{"formula": "HfTiN2", "sg": "P3m1", "xc": "MACE-MPA-0 (machine-learned potential)", "elastic tensor component C44 [GPa]": 157.7, "Poisson's ratio (Voigt–Reuss–Hill average)": 0.269, "speed of sound (longitudinal, polycrystalline) [km/s]": 6.786, "transverse sound velocity vt of the polycrystalline aggregate [km/s]": 3.816, "Debye characteristic temperature from elastic data [K]": 574.2}
{"formula": "YInNi2O6", "sg": "R3", "xc": "PET-OMat-S (machine-learned potential)", "elastic tensor component C44 [GPa]": 57.10, "Poisson's ratio (Voigt–Reuss–Hill average)": 0.290, "speed of sound (longitudinal, polycrystalline) [km/s]": 5.389, "transverse sound velocity vt of the polycrystalline aggregate [km/s]": 2.929, "Debye characteristic temperature from elastic data [K]": 434.4}